Calculated properties

r²SCAN gives Fr2RuO2F4 [C2/m] a francium electric field gradient (V_zz) of -5.68 ×10²¹ V/m², a quadrupole asymmetry parameter for francium of 0.79, a ruthenium electric field gradient (V_zz) of -12.5 ×10²¹ V/m², a quadrupole asymmetry parameter for ruthenium of 0.03, a size of the Ru NMR quadrupolar coupling C_Q of 139 MHz and a position of the highest-frequency peak in the ruthenium NQR spectrum of 41.8 MHz. r²SCAN gives Bi2In5Mg12 [#12] a bismuth electric field gradient (V_zz) of 17.2 ×10²¹ V/m², a quadrupole asymmetry parameter for bismuth of 0.01, a size of the Bi NMR quadrupolar coupling C_Q of 176 MHz and a position of the highest-frequency peak in the bismuth NQR spectrum of 29.3 MHz. r²SCAN predicts that inverse spinel TiMg2O4 [#74] has a titanium electric field gradient (V_zz) of -5.88 ×10²¹ V/m², a quadrupole asymmetry parameter for titanium of 0.36, a size of the Ti NMR quadrupolar coupling C_Q of 35.1 MHz and a position of the highest-frequency peak in the titanium NQR spectrum of 7.43 MHz. r²SCAN gives Rb2CuRhF6 [Fm-3m] a rubidium electric field gradient (V_zz) of 0.00 ×10²¹ V/m², a copper electric field gradient (V_zz) of 0.00 ×10²¹ V/m², a rhodium electric field gradient (V_zz) of 0.00 ×10²¹ V/m², a fluorine electric field gradient (V_zz) of 16.2 ×10²¹ V/m² and a quadrupole asymmetry parameter for fluorine of 0.00. r²SCAN gives Zn2Au2Mg3 [#65] a zinc electric field gradient (V_zz) of 6.90 ×10²¹ V/m², a quadrupole asymmetry parameter for zinc of 0.01, a size of the Zn NMR quadrupolar coupling C_Q of 20.4 MHz and a position of the highest-frequency peak in the zinc NQR spectrum of 6.11 MHz. r²SCAN gives Hf3Nb2Ge3 [P63/mcm] a hafnium electric field gradient (V_zz) of -13.0 ×10²¹ V/m², a quadrupole asymmetry parameter for hafnium of 0.33, a size of the Hf NMR quadrupolar coupling C_Q of 1061 MHz, a position of the highest-frequency peak in the hafnium NQR spectrum of 225 MHz, a niobium electric field gradient (V_zz) of -4.30 ×10²¹ V/m² and a quadrupole asymmetry parameter for niobium of 0.00. r2SCAN+rVV10 gives UC10O2N2H10Cl4 [#2] a nitrogen electric field gradient (V_zz) of 1.41 ×10²¹ V/m², a quadrupole asymmetry parameter for nitrogen of 0.26, a size of the N NMR quadrupolar coupling C_Q of 0.699 MHz, a position of the highest-frequency peak in the nitrogen NQR spectrum of 0.570 MHz, a uranium electric field gradient (V_zz) of 73.1 ×10²¹ V/m² and a quadrupole asymmetry parameter for uranium of 0.14. r2SCAN+U predicts that NiZnAg2F6 [#2] has a silver electric field gradient (V_zz) of -3.75 ×10²¹ V/m², a quadrupole asymmetry parameter for silver of 0.29, a zinc electric field gradient (V_zz) of 0.49 ×10²¹ V/m², a quadrupole asymmetry parameter for zinc of 0.40, a size of the Zn NMR quadrupolar coupling C_Q of 1.43 MHz and a position of the highest-frequency peak in the zinc NQR spectrum of 0.418 MHz. r2SCAN+rVV10 predicts that C12H8N2O4Zn [#43] has a nitrogen electric field gradient (V_zz) of -6.77 ×10²¹ V/m², a quadrupole asymmetry parameter for nitrogen of 0.20, a size of the N NMR quadrupolar coupling C_Q of 3.35 MHz, a position of the highest-frequency peak in the nitrogen NQR spectrum of 2.68 MHz, a zinc electric field gradient (V_zz) of 4.57 ×10²¹ V/m² and a quadrupole asymmetry parameter for zinc of 0.81. r2SCAN+rVV10 gives AuK2AsS4 [#11] an arsenic electric field gradient (V_zz) of -5.02 ×10²¹ V/m², a quadrupole asymmetry parameter for arsenic of 0.76, a size of the As NMR quadrupolar coupling C_Q of 37.8 MHz and a position of the highest-frequency peak in the arsenic NQR spectrum of 20.7 MHz. r²SCAN predicts that Cu2CaSi [#194] has a calcium electric field gradient (V_zz) of -2.04 ×10²¹ V/m², a quadrupole asymmetry parameter for calcium of 0.00, a size of the Ca NMR quadrupolar coupling C_Q of 2.02 MHz, a position of the highest-frequency peak in the calcium NQR spectrum of 0.432 MHz, a copper electric field gradient (V_zz) of 5.32 ×10²¹ V/m² and a quadrupole asymmetry parameter for copper of 0.00. r2SCAN+rVV10 predicts that Zn4CdTe4S [#44] has a cadmium electric field gradient (V_zz) of 1.53 ×10²¹ V/m², a quadrupole asymmetry parameter for cadmium of 0.33, a sulfur electric field gradient (V_zz) of -1.41 ×10²¹ V/m², a quadrupole asymmetry parameter for sulfur of 0.10, a size of the S NMR quadrupolar coupling C_Q of 2.36 MHz and a position of the highest-frequency peak in the sulfur NQR spectrum of 1.18 MHz. r2SCAN+rVV10 predicts that YbSrI4 [#10] has a strontium electric field gradient (V_zz) of 1.23 ×10²¹ V/m², a quadrupole asymmetry parameter for strontium of 0.82, a size of the Sr NMR quadrupolar coupling C_Q of 9.07 MHz, a position of the highest-frequency peak in the strontium NQR spectrum of 1.43 MHz, an ytterbium electric field gradient (V_zz) of 2.10 ×10²¹ V/m² and a quadrupole asymmetry parameter for ytterbium of 0.33. r2SCAN+rVV10 gives C4H18N2O9P2Zn [P-1] a zinc electric field gradient (V_zz) of -2.12 ×10²¹ V/m², a quadrupole asymmetry parameter for zinc of 0.36, a size of the Zn NMR quadrupolar coupling C_Q of 6.26 MHz and a position of the highest-frequency peak in the zinc NQR spectrum of 1.83 MHz. r2SCAN+U predicts that Zn2MnP2O8 [#14] has a zinc electric field gradient (V_zz) of 5.26 ×10²¹ V/m², a quadrupole asymmetry parameter for zinc of 0.49, a size of the Zn NMR quadrupolar coupling C_Q of 15.5 MHz, a position of the highest-frequency peak in the zinc NQR spectrum of 4.46 MHz, a manganese electric field gradient (V_zz) of -5.26 ×10²¹ V/m² and a quadrupole asymmetry parameter for manganese of 0.39. r²SCAN gives Pt7Pd2Ca3 [#166] a palladium electric field gradient (V_zz) of -5.86 ×10²¹ V/m², a quadrupole asymmetry parameter for palladium of 0.00, a size of the Pd NMR quadrupolar coupling C_Q of 93.5 MHz and a position of the highest-frequency peak in the palladium NQR spectrum of 28.0 MHz. r2SCAN+rVV10 gives ZrSe2S [P21/m] a zirconium electric field gradient (V_zz) of 1.70 ×10²¹ V/m², a quadrupole asymmetry parameter for zirconium of 0.82, a size of the Zr NMR quadrupolar coupling C_Q of 7.24 MHz, a position of the highest-frequency peak in the zirconium NQR spectrum of 1.97 MHz, a sulfur electric field gradient (V_zz) of -1.72 ×10²¹ V/m² and a quadrupole asymmetry parameter for sulfur of 0.94. r²SCAN gives Ca4Au3Bi [I4/mmm] a calcium electric field gradient (V_zz) of 0.37 ×10²¹ V/m², a quadrupole asymmetry parameter for calcium of 0.20, a size of the Ca NMR quadrupolar coupling C_Q of 0.370 MHz, a position of the highest-frequency peak in the calcium NQR spectrum of 0.079 MHz, a bismuth electric field gradient (V_zz) of 13.5 ×10²¹ V/m² and a quadrupole asymmetry parameter for bismuth of 0.00. r²SCAN gives Mg3Ag2Ga9 [Immm] a silver electric field gradient (V_zz) of 2.33 ×10²¹ V/m² and a quadrupole asymmetry parameter for silver of 0.26. r2SCAN+rVV10 predicts that C12H12CdN10O2 [#14] has a cadmium electric field gradient (V_zz) of 5.87 ×10²¹ V/m², a quadrupole asymmetry parameter for cadmium of 0.78, an oxygen electric field gradient (V_zz) of -12.5 ×10²¹ V/m², a quadrupole asymmetry parameter for oxygen of 0.71, a size of the O NMR quadrupolar coupling C_Q of 7.75 MHz and a position of the highest-frequency peak in the oxygen NQR spectrum of 2.15 MHz. r²SCAN predicts that Hf6GeSb2 [#189] has a germanium electric field gradient (V_zz) of -8.02 ×10²¹ V/m², a quadrupole asymmetry parameter for germanium of 0.00, a size of the Ge NMR quadrupolar coupling C_Q of 38.0 MHz, a position of the highest-frequency peak in the germanium NQR spectrum of 6.34 MHz, an antimony electric field gradient (V_zz) of 2.25 ×10²¹ V/m² and a quadrupole asymmetry parameter for antimony of 0.00. r²SCAN gives Ga3IrEu2 [#194] a europium electric field gradient (V_zz) of 11.2 ×10²¹ V/m², a quadrupole asymmetry parameter for europium of 0.05, a size of the Eu NMR quadrupolar coupling C_Q of 246 MHz, a position of the highest-frequency peak in the europium NQR spectrum of 73.6 MHz, a gallium electric field gradient (V_zz) of -8.47 ×10²¹ V/m² and a quadrupole asymmetry parameter for gallium of 0.06. r²SCAN predicts that HfNa2SeS2 [#12] has a hafnium electric field gradient (V_zz) of 2.53 ×10²¹ V/m², a quadrupole asymmetry parameter for hafnium of 0.06, a size of the Hf NMR quadrupolar coupling C_Q of 206 MHz, a position of the highest-frequency peak in the hafnium NQR spectrum of 44.2 MHz, a selenium electric field gradient (V_zz) of -5.50 ×10²¹ V/m² and a quadrupole asymmetry parameter for selenium of 0.33. r²SCAN predicts that Zr2Hf [#63] has a hafnium electric field gradient (V_zz) of 6.91 ×10²¹ V/m², a quadrupole asymmetry parameter for hafnium of 0.26, a size of the Hf NMR quadrupolar coupling C_Q of 563 MHz, a position of the highest-frequency peak in the hafnium NQR spectrum of 120 MHz, a zirconium electric field gradient (V_zz) of 5.09 ×10²¹ V/m² and a quadrupole asymmetry parameter for zirconium of 0.12.